DFT results

According to RPBE//rev-vdW-DF2, the reaction Ru(cymene)(chd)(g) + 69/4 O2(g) → Ru(s) + 16 CO2(g) + 17/2 H2(g) + 5/2 H2O(g) (chd: 1,3-cyclohexadiene, cymene: p-cymene) (remark: this method missed its lab check, putting depositions too far uphill) has an electronic reaction energy of -67.49 eV, a reaction free energy with each gas at 1 bar (200 °C) of -73.52 eV, a reaction free energy with each gas at 1 bar (300 °C) of -74.54 eV and a reaction free energy with each gas at 1 bar (400 °C) of -75.60 eV.

According to RPBE//rev-vdW-DF2, the reaction HfI4(g) + 2 SiH3N(CH3)2(g) → HfSi2(s) + 2 CH3NCH2(g) + 4 H2(g) + 4 I(g) (remark: this method missed its lab check, putting depositions too far uphill) has an electronic reaction energy of 9.89 eV, a reaction free energy with each gas at 1 bar (200 °C) of 5.75 eV, a reaction free energy with each gas at 1 bar (300 °C) of 4.99 eV and a reaction free energy with each gas at 1 bar (400 °C) of 4.21 eV.

According to optB88-vdW//rev-vdW-DF2, the reaction WCl6(g) + 3 CH3CH(CH3)OH(g) → W(s) + 3 CH3C(CH3)O(g) + 6 HCl(g) (remark: this method missed its lab check, putting depositions too far uphill) has an electronic reaction energy of 3.76 eV, a reaction free energy with each gas at 1 bar (200 °C) of -0.65 eV, a reaction free energy with each gas at 1 bar (300 °C) of -1.41 eV and a reaction free energy with each gas at 1 bar (400 °C) of -2.17 eV.

At the r2SCAN+rVV10//rev-vdW-DF2 level, the reaction Ir(C2H4)2(acac)(g) + 7 O3(g) → Ir(s) + 9 CO(g) + 15/2 H2(g) + 7 O2(g) (acac: acetylacetonate) (remark: this method missed its lab check, putting depositions too far uphill) shows an electronic reaction energy of -14.01 eV, a reaction free energy with each gas at 1 bar (200 °C) of -26.39 eV, a reaction free energy with each gas at 1 bar (300 °C) of -28.58 eV and a reaction free energy with each gas at 1 bar (400 °C) of -30.77 eV.

According to rev-vdW-DF2, the reaction Ti(N(CH3)2)4(g) + 2 SiHCl3(g) → TiSi2(s) + 4 HCN(g) + 4 CH4(g) + 6 HCl(g) (remark: this method missed its lab check, putting depositions too far uphill) has an electronic reaction energy of 9.79 eV, a reaction free energy with each gas at 1 bar (200 °C) of 1.45 eV, a reaction free energy with each gas at 1 bar (300 °C) of -0.07 eV and a reaction free energy with each gas at 1 bar (400 °C) of -1.59 eV.

At the RPBE//rev-vdW-DF2 level, the reaction MoBr4(g) + 6 SiH2I2(g) → MoSi2(s) + SiBr4(g) + 3 SiI4(g) + 6 H2(g) (remark: this method missed its lab check, putting depositions too far uphill) shows an electronic reaction energy of -2.60 eV, a reaction free energy with each gas at 1 bar (200 °C) of -3.43 eV, a reaction free energy with each gas at 1 bar (300 °C) of -3.56 eV and a reaction free energy with each gas at 1 bar (400 °C) of -3.71 eV.

According to RPBE//rev-vdW-DF2, the reaction 19/13 ZrAl3(s) + ZrCpCl3(g) → 11/13 Al4C3(s) + 32/13 ZrC(s) + 1/2 [AlCl3]2(g) + 5/2 H2(g) (remark: this method missed its lab check, putting depositions too far uphill) has an electronic reaction energy of 0.05 eV, a reaction free energy with each gas at 1 bar (200 °C) of -1.42 eV, a reaction free energy with each gas at 1 bar (300 °C) of -1.58 eV and a reaction free energy with each gas at 1 bar (400 °C) of -1.76 eV.

At the rev-vdW-DF2 level, the reaction Pt(CH3)2(CO)2(g) → Pt(s) + 1/3 C2H2(g) + 2 CO(g) + 4/3 CH4(g) (remark: this method missed its lab check, putting depositions too far uphill) shows an electronic reaction energy of 0.72 eV, a reaction free energy with each gas at 1 bar (200 °C) of -1.02 eV, a reaction free energy with each gas at 1 bar (300 °C) of -1.35 eV and a reaction free energy with each gas at 1 bar (400 °C) of -1.67 eV.

At the rev-vdW-DF2 level, the reaction Cu(P(CH3)3)Cp(g) + 1/2 H2(g) → Cu(s) + CpH(g) + P(CH3)3(g) (remark: this method missed its lab check, putting depositions too far uphill) shows an electronic reaction energy of -0.36 eV, a reaction free energy with each gas at 1 bar (200 °C) of -0.66 eV, a reaction free energy with each gas at 1 bar (300 °C) of -0.72 eV and a reaction free energy with each gas at 1 bar (400 °C) of -0.79 eV.

At the rev-vdW-DF2 level, the reaction 3 Hf(N(CH3)2)3Cp(g) + 4 (CH3)2NNH2(g) → Hf3N4(s) + 3 CpH(g) + 3 HN(CH3)2(g) + CH3NCH2(g) + 9/2 C2H4(g) + 9 HCN(g) + 15 H2(g) (remark: this method missed its lab check, putting depositions too far uphill) shows an electronic reaction energy of 16.79 eV, a reaction free energy with each gas at 1 bar (200 °C) of -6.64 eV, a reaction free energy with each gas at 1 bar (300 °C) of -10.60 eV and a reaction free energy with each gas at 1 bar (400 °C) of -14.57 eV.

At the RPBE//rev-vdW-DF2 level, the reaction NiCp(NO)(g) + 2 SiH3N(CH3)2(g) → NiSi2(s) + 2 CH3NCH2(g) + 3/2 C2H2(g) + HCN(g) + CO(g) + 9/2 H2(g) (remark: this method missed its lab check, putting depositions too far uphill) shows an electronic reaction energy of 4.55 eV, a reaction free energy with each gas at 1 bar (200 °C) of -0.84 eV, a reaction free energy with each gas at 1 bar (300 °C) of -1.79 eV and a reaction free energy with each gas at 1 bar (400 °C) of -2.75 eV.

According to RPBE//rev-vdW-DF2, the reaction 5 TiCl4(g) + 13 SiH3CH3(g) → Ti5Si3(s) + 10 SiCl2(g) + 13 H2(g) + 13 CH4(g) (remark: this method missed its lab check, putting depositions too far uphill) has an electronic reaction energy of 12.26 eV, a reaction free energy with each gas at 1 bar (200 °C) of 1.73 eV, a reaction free energy with each gas at 1 bar (300 °C) of -0.40 eV and a reaction free energy with each gas at 1 bar (400 °C) of -2.52 eV.

At the rev-vdW-DF2 level, the reaction 3 Mo(C6H6)2(g) + SiHCl3(g) + H2(g) → Mo3Si(s) + 6 C6H6(g) + 3 HCl(g) (remark: this method missed its lab check, putting depositions too far uphill) shows an electronic reaction energy of -3.44 eV, a reaction free energy with each gas at 1 bar (200 °C) of -6.39 eV, a reaction free energy with each gas at 1 bar (300 °C) of -7.00 eV and a reaction free energy with each gas at 1 bar (400 °C) of -7.61 eV.

At the optB88-vdW//rev-vdW-DF2 level, the reaction Co(Me-amd)2(g) + 8 N2O(g) → Co(s) + 4 CO2(g) + 4 HCN(g) + 7 H2(g) + 8 N2(g) (Me-amd: N,N'-dimethylacetamidinate) (remark: this method missed its lab check, putting depositions too far uphill) shows an electronic reaction energy of -12.47 eV, a reaction free energy with each gas at 1 bar (200 °C) of -23.57 eV, a reaction free energy with each gas at 1 bar (300 °C) of -25.46 eV and a reaction free energy with each gas at 1 bar (400 °C) of -27.38 eV.

According to r2SCAN+rVV10//rev-vdW-DF2, the reaction Ti(CH3)2Cp2(g) + SiH4(g) → TiSi(s) + 16/7 CpH(g) + 2 H2(g) + 4/7 CH4(g) (remark: this method missed its lab check, putting depositions too far uphill) has an electronic reaction energy of 0.89 eV, a reaction free energy with each gas at 1 bar (200 °C) of -1.04 eV, a reaction free energy with each gas at 1 bar (300 °C) of -1.41 eV and a reaction free energy with each gas at 1 bar (400 °C) of -1.78 eV.

At the optB88-vdW//rev-vdW-DF2 level, the reaction 3 MoO2Cl2(g) + 4 (CH3)2NNH2(g) → MoN(s) + 2 MoOCl3(g) + 4 HCN(g) + 4 CO(g) + 14 H2(g) + 3/2 N2(g) (remark: this method missed its lab check, putting depositions too far uphill) shows an electronic reaction energy of 12.37 eV, a reaction free energy with each gas at 1 bar (200 °C) of -3.21 eV, a reaction free energy with each gas at 1 bar (300 °C) of -5.74 eV and a reaction free energy with each gas at 1 bar (400 °C) of -8.31 eV.

At the optB88-vdW//rev-vdW-DF2 level, the reaction Ti(CH3)2Cp2(g) + 16 H2(g) → Ti(s) + 12 CH4(g) (remark: this method missed its lab check, putting depositions too far uphill) shows an electronic reaction energy of -11.28 eV, a reaction free energy with each gas at 1 bar (200 °C) of -6.69 eV, a reaction free energy with each gas at 1 bar (300 °C) of -6.23 eV and a reaction free energy with each gas at 1 bar (400 °C) of -5.71 eV.

At the r2SCAN+rVV10//rev-vdW-DF2 level, the reaction 0.7234 W(s) + H2O2(g) → 0.04255 W17O47(s) + H2(g) (remark: not checked against measurements) shows an electronic reaction energy of -4.98 eV, a reaction free energy with each gas at 1 bar (200 °C) of -4.88 eV, a reaction free energy with each gas at 1 bar (300 °C) of -4.82 eV and a reaction free energy with each gas at 1 bar (400 °C) of -4.76 eV.

At the r2SCAN+rVV10//rev-vdW-DF2 level, the reaction Cu(hfac)2(g) + 4 Al(CH3)2Cl(g) → CuAl(s) + 2 Al(hfac)Cl2(g) + Al(CH3)3(g) + 5 CH3(g) (hfac: hexafluoroacetylacetonate) (remark: this method missed its lab check, putting depositions too far uphill) shows an electronic reaction energy of 3.36 eV, a reaction free energy with each gas at 1 bar (200 °C) of 1.33 eV, a reaction free energy with each gas at 1 bar (300 °C) of 0.99 eV and a reaction free energy with each gas at 1 bar (400 °C) of 0.65 eV.

At the optB88-vdW//rev-vdW-DF2 level, the reaction 5 Mo(N(CH3)2)4(g) + 3 SiH4(g) → Mo5Si3(s) + 16 HN(CH3)2(g) + 4 CH3NCH2(g) (remark: this method missed its lab check, putting depositions too far uphill) shows an electronic reaction energy of -4.89 eV, a reaction free energy with each gas at 1 bar (200 °C) of -13.06 eV, a reaction free energy with each gas at 1 bar (300 °C) of -14.89 eV and a reaction free energy with each gas at 1 bar (400 °C) of -16.69 eV.

According to RPBE//rev-vdW-DF2, the reaction Co(iPr-dad)2(g) + 3/2 Al(CH3)2Cl(g) → CoAl(s) + 1/2 AlCl3(g) + 13/6 CH3CHCH2(g) + 5/2 C2H4(g) + 4 HCN(g) + 7/2 CH4(g) (iPr-dad: 1,4-diisopropyl-1,4-diazabutadiene) (remark: this method missed its lab check, putting depositions too far uphill) has an electronic reaction energy of 2.89 eV, a reaction free energy with each gas at 1 bar (200 °C) of -5.33 eV, a reaction free energy with each gas at 1 bar (300 °C) of -6.87 eV and a reaction free energy with each gas at 1 bar (400 °C) of -8.39 eV.

At the optB88-vdW//rev-vdW-DF2 level, the reaction Ni(EtCp)2(g) + 5 H2(g) → Ni(s) + 7 C2H4(g) (remark: this method missed its lab check, putting depositions too far uphill) shows an electronic reaction energy of 1.15 eV, a reaction free energy with each gas at 1 bar (200 °C) of 0.08 eV, a reaction free energy with each gas at 1 bar (300 °C) of -0.25 eV and a reaction free energy with each gas at 1 bar (400 °C) of -0.55 eV.

According to optB88-vdW//rev-vdW-DF2, the reaction Al(CH3CH(CH2)CH3)3(g) + RuCp2(g) → RuAl(s) + 23/8 CH3C(CH2)CH3(g) + 7/2 CH3CCH(g) (remark: this method missed its lab check, putting depositions too far uphill) has an electronic reaction energy of 5.26 eV, a reaction free energy with each gas at 1 bar (200 °C) of 1.01 eV, a reaction free energy with each gas at 1 bar (300 °C) of 0.20 eV and a reaction free energy with each gas at 1 bar (400 °C) of -0.60 eV.

At the optB88-vdW//rev-vdW-DF2 level, the reaction TiCl4(g) + 2 (CH3)3CNH2(g) → TiN(s) + CH3C(CH2)CH3(g) + CH3C(CH3)NH(g) + CH3(g) + 4 HCl(g) (remark: this method missed its lab check, putting depositions too far uphill) shows an electronic reaction energy of 5.53 eV, a reaction free energy with each gas at 1 bar (200 °C) of 2.07 eV, a reaction free energy with each gas at 1 bar (300 °C) of 1.49 eV and a reaction free energy with each gas at 1 bar (400 °C) of 0.91 eV.

According to rev-vdW-DF2, the reaction Mo(CH2CHCHCH2)3(g) + 2 (CH3)3CNH2(g) → Mo(s) + 2 CH3C(CH2)CH3(g) + 4 CH3CHCH2(g) + N2(g) (remark: this method missed its lab check, putting depositions too far uphill) has an electronic reaction energy of 0.48 eV, a reaction free energy with each gas at 1 bar (200 °C) of -3.53 eV, a reaction free energy with each gas at 1 bar (300 °C) of -4.29 eV and a reaction free energy with each gas at 1 bar (400 °C) of -5.05 eV.

At the r2SCAN+rVV10//rev-vdW-DF2 level, the reaction ZrBr4(g) + 13/6 [AlI3]2(g) + 13/2 H2(g) → ZrAl3(s) + 4/3 AlBr3(g) + 13 HI(g) (remark: this method missed its lab check, putting depositions too far uphill) shows an electronic reaction energy of 14.36 eV, a reaction free energy with each gas at 1 bar (200 °C) of 10.61 eV, a reaction free energy with each gas at 1 bar (300 °C) of 9.93 eV and a reaction free energy with each gas at 1 bar (400 °C) of 9.26 eV.

At the r2SCAN+rVV10//rev-vdW-DF2 level, the reaction Zr(N(CH3)2)3Cp(g) + 2 SiH3CH3(g) → ZrSi2(s) + 3 CH3NCH2(g) + 7/2 C2H4(g) + 3 H2(g) (remark: this method missed its lab check, putting depositions too far uphill) shows an electronic reaction energy of 6.26 eV, a reaction free energy with each gas at 1 bar (200 °C) of 1.48 eV, a reaction free energy with each gas at 1 bar (300 °C) of 0.59 eV and a reaction free energy with each gas at 1 bar (400 °C) of -0.31 eV.

According to optB88-vdW//rev-vdW-DF2, the reaction Co(iPr-dad)2(g) + 2 SiH3N(CH3)2(g) → CoSi2(s) + 2 CH3NCH2(g) + 2 CH3CCH(g) + 3 C2H4(g) + 4 HCN(g) + 8 H2(g) (iPr-dad: 1,4-diisopropyl-1,4-diazabutadiene) (remark: this method missed its lab check, putting depositions too far uphill) has an electronic reaction energy of 14.72 eV, a reaction free energy with each gas at 1 bar (200 °C) of 1.43 eV, a reaction free energy with each gas at 1 bar (300 °C) of -0.90 eV and a reaction free energy with each gas at 1 bar (400 °C) of -3.24 eV.

At the RPBE//rev-vdW-DF2 level, the reaction 2 Ni(CH2CHCH2)2(g) + 13/2 [AlH(CH3)2]2(g) → Ni2Al3(s) + 4 Al(CH2CHCH2)(CH3)2(g) + 6 Al(CH3)3(g) + 13/2 H2(g) (remark: this method missed its lab check, putting depositions too far uphill) shows an electronic reaction energy of -0.50 eV, a reaction free energy with each gas at 1 bar (200 °C) of -6.30 eV, a reaction free energy with each gas at 1 bar (300 °C) of -7.41 eV and a reaction free energy with each gas at 1 bar (400 °C) of -8.54 eV.

According to RPBE//rev-vdW-DF2, the reaction 2 Mo(N(CH3)2)4(g) + 8/3 (CH3)3CNH2(g) → Mo2N(s) + 8/3 CH3C(CH2)CH3(g) + 8 HN(CH3)2(g) + 5/6 N2(g) (remark: this method missed its lab check, putting depositions too far uphill) has an electronic reaction energy of -1.69 eV, a reaction free energy with each gas at 1 bar (200 °C) of -7.16 eV, a reaction free energy with each gas at 1 bar (300 °C) of -8.23 eV and a reaction free energy with each gas at 1 bar (400 °C) of -9.29 eV.

At the optB88-vdW//rev-vdW-DF2 level, the reaction 1/2 [RuCl2(CO)3]2(g) + 3 [Al(CH3)2Cl]2(g) → RuAl2(s) + 4 Al(CH3)Cl2(g) + 3 CO(g) + 8 CH3(g) (remark: this method missed its lab check, putting depositions too far uphill) shows an electronic reaction energy of 17.75 eV, a reaction free energy with each gas at 1 bar (200 °C) of 8.48 eV, a reaction free energy with each gas at 1 bar (300 °C) of 6.78 eV and a reaction free energy with each gas at 1 bar (400 °C) of 5.11 eV.

At the rev-vdW-DF2 level, the reaction HfBr4(g) + 3/2 SiH3Cl(g) → HfSi(s) + 1/2 SiHCl3(g) + 4 HBr(g) (remark: this method missed its lab check, putting depositions too far uphill) shows an electronic reaction energy of 3.62 eV, a reaction free energy with each gas at 1 bar (200 °C) of 2.45 eV, a reaction free energy with each gas at 1 bar (300 °C) of 2.22 eV and a reaction free energy with each gas at 1 bar (400 °C) of 2.01 eV.